Calculated properties

[DFT-PBEsol] Ba1 Hf2 O6 Pb1 in #25, neutral Hf vacancy, periodic cell with 30 atoms: calculated largest energy gap near the Fermi level = 2.569 eV, calculated highest occupied to lowest unoccupied eigenvalue gap = 0.000 eV
[DFT-PBEsol] Lu1 O8 Sc1 Ta2 in #3, substitutional Ir impurity at the Ta site (site 1 of 2), substitution level 1/4: calculated largest energy gap near the Fermi level = 1.963 eV, calculated highest occupied to lowest unoccupied eigenvalue gap = 0.000 eV